DFT results

Crystal	Symmetry	Case	Theory	Remark	Result
Ba<sub>2</sub>Pd<sub>4</sub>GaSb<sub>3</sub>	P-4m2	neutral Ga-on-Pd antisite defect (site 2 of 3), 30-atom cell, from the pure elements	r2SCAN+SOC	doubtful: it includes the strain energy of another functional's geometry	defect formation energy 0.48 eV
CuNbO<sub>3</sub>	R-3	-	TASK	doubtful	orientationally averaged effective hole mass (harmonic average) 4.873 m_e
UPdSn	P63/mmc	(10-10) surface, 17.0 Å film	DFT (PBEsol)	-	net magnetic moment μ 0.91 Bohr magnetons per atom
Zr<sub>2</sub>VC	P6<sub>3</sub>/mmc	(11-20) facet, 4.8 Å film	r2SCAN+D3(BJ)-ATM	doubtful	calculated E<sub>g</sub> 0.00 eV
In<sub>5</sub>As<sub>3</sub>S<sub>3</sub>	Pm	-	M05	-	calculated largest E<sub>g</sub> near the Fermi energy 1.830 eV; calculated gap between the highest occupied and lowest unoccupied levels 1.830 eV
PtNi<sub>3</sub>Al<sub>4</sub>	I4/mmm	neutral Ni-on-Pt antisite defect, 32-atom cell, from the pure elements	DFT-LDA	doubtful: it includes the strain energy of another functional's geometry	defect formation energy 0.78 eV
Sr<sub>4</sub>Ir<sub>4</sub>Ga<sub>2</sub>SiGe	I4mm	-	PET-OMat-S (machine-learned potential)	-	K<sub>0</sub> 41 GPa
Cu<sub>6</sub>InSn	P-6m2	(11-20) facet, 10.9 Å film	HISS	doubtful	workfunction 4.17 eV
Sn2Ge2Si3	P1	As substituting for Si (site 5 of 6), 1 in 12	DFT (PBEsol)	-	calculated gap between the highest occupied and lowest unoccupied levels 0.000 eV
pyroxene SrCoGe<sub>2</sub>O<sub>6</sub>	-	(001) facet, 10.5 Å film	HSE12	doubtful: the result may have an error that comes from the set-up or the analysis	maximum spin magnetic moment on a single atom 2.724 μ_B
CoPt<sub>3</sub>CuNi<sub>3</sub>	C2	-	HSE06 hybrid DFT	-	net magnetic moment μ 0.74 Bohr magnetons per atom
Y<sub>2</sub>PtTe	R-3m	(10-10) facet, 10.6 Å film	HSE06 hybrid DFT	-	calculated E<sub>g</sub> 0.00 eV
MgYPt<sub>2</sub>	Fm-3m	neutral Y-on-Pt antisite defect, 32-atom cell	r2SCAN+D3(BJ)+SOC	-	near-Fermi-level density of states (DOS, window half-width ≈ 0.4 eV) 0.446 states/eV per atom
Ge<sub>2</sub>SbTe<sub>4</sub>	C2/m	(110) facet, 3.9 Å film	DFT-LDA	-	workfunction 4.66 eV
In<sub>7</sub>GaSe<sub>5</sub>S<sub>3</sub>	-	atomically thin sheet	HSE06 hybrid DFT	doubtful	EA 4.12 eV
W4Mn	I4/m	-	r2SCAN meta-GGA	-	near-Fermi-level density of states (DOS, window half-width ≈ 0.2 eV) 0.719 states/eV per atom; spin polarisation in the vicinity of the Fermi level 47.09 %; maximum spin magnetic moment on a single atom 2.739 μ_B
TiCo<sub>2</sub>Ga<sub>3</sub>	Cmcm	-	DFT (PBEsol)	-	volume per atom 13.6 Å³ per atom
Y<sub>2</sub>Ir<sub>3</sub>AuSi<sub>4</sub>	C222	As atom occupying a Si lattice site (site 2 of 3), 1 in 12	SOGGA	-	near-Fermi-level density of states (DOS, window half-width ≈ 0.4 eV) 0.510 states/eV per atom
beta-Y2Si2O7	C2/m	Ca substituting for Y, 1 in 6	r2SCAN meta-GGA	-	net magnetic moment of the simulation cell (spin only) 1 μ_B; maximum spin magnetic moment on a single atom 0.247 μ_B
Sr<sub>2</sub>CuP<sub>2</sub>O<sub>8</sub>	C2/m	(001) facet, 18.8 Å film	r2SCAN+D3(BJ)-ATM	not the ground state	net magnetic moment μ 0.08 Bohr magnetons per atom
sellaite (MgF<sub>2</sub>)	-	O atom occupying a F lattice site, 3.12% O	HSE06 hybrid DFT	-	a-axis length 4.650 angstrom; cell length c 3.057 angstrom; average distance from the impurity site to the 3 nearest atoms 2.043 angstrom; ΔV<sub>atom</sub>/V<sub>atom</sub> 0.458 %
Ga<sub>3</sub>Al<sub>2</sub>B<sub>3</sub>P<sub>8</sub>	P222	Si atom occupying a Ga lattice site (site 2 of 2), 1 in 6	r2SCAN meta-GGA	doubtful	ΔE<sub>sub</sub> 1.26 eV
Cu<sub>2</sub>ZnO<sub>3</sub>	Pmmn	-	r2SCAN meta-GGA	-	volume per atom 10.2 Å³ per atom
Cd<sub>2</sub>GeSe<sub>4</sub>	I-42m	(101) facet, 10.5 Å film	r2SCAN+rVV10	-	EA 4.11 eV